Computed values

formula & symmetry & case & functional & remark & result \\
\hline
C15 Cr2Nb & - & +1% biaxial strain in the (001) plane & r2SCAN+rVV10 & - & theoretical bandgap 0.00 eV \\
La3YS6 & P3m1 & - & MACE-MPA-0 (machine-learned potential) & - & elastic stiffness constant C44 35.31 GPa; Voigt-Reuss-Hill Poisson ratio ν_VRH 0.373; polycrystalline P-wave velocity 4.327 km s⁻¹; transverse sound velocity vt of the polycrystalline aggregate 1.947 km s⁻¹; θD^el 220.1 K \\
M-TaYO4 & C2/c, No. 15 & +2% uniaxial strain along [100] & PBE0 & - & lowest zone-centre optic mode frequency (negative when imaginary) 106.1 cm^-1 \\
Mn4Co3Fe & Im-3m, No. 229 & - & MEAM (force field) & without LO-TO splitting & highest-frequency Γ mode without LO–TO splitting 267 cm^-1 \\
CuReV2As2 & Imma, No. 74 & - & optPBE-vdW & - & average DOS within approximately ±0.4 eV of the Fermi level 0.578 states/eV per atom \\
HfSeTe & P3m1, No. 156 & - & LDA (VWN) & - & average DOS within approximately ±0.2 eV of the Fermi level 0.204 states/eV per atom; mean Fermi velocity ⟨vF⟩ 3.501 10⁵ m/s \\
Tl4GeBi2S & I-42m, No. 121 & - & GGA-PBEsol & without LO-TO splitting & highest-frequency Γ mode without LO–TO splitting 178 cm^-1 \\
Sr2CuZnO4 & P4/mmm & - & GGA-PBEsol & - & incompressibility 78 GPa \\
AgTi2Zr3 & P4/mmm, No. 123 & - & EAM (force field) & - & average volume per atom 20.3 Å³/atom \\
MnCoRuSn & Pmmm & - & OFR2 & - & theoretical bandgap 0.00 eV \\
SrCo2Ge2 & I4/mmm & - & LAK & - & average DOS within approximately ±0.2 eV of the Fermi level 0.331 states/eV per atom \\
ZnLiSbO4 & I-4, No. 82 & - & r²SCAN & - & electron effective mass 0.42 m0 \\
W4ZrSc & F-43m, No. 216 & -1.5% biaxial strain in the (111) plane & LDA & - & theoretical bandgap 0.00 eV \\
VHfTaN3 & P-6, No. 174 & - & SevenNet-0 (machine-learned potential) & - & average volume per atom 11.3 Å³/atom \\
Ga2SSe2 & Cm, No. 8 & - & PET-OMAD-S (machine-learned potential) & - & average volume per atom 23.3 Å³/atom \\
ZnSrBaGe & R3m, No. 160 & - & HSE & - & average DOS within approximately ±0.2 eV of the Fermi level 0.324 states/eV per atom; mean Fermi velocity ⟨vF⟩ 2.614 10⁵ m/s \\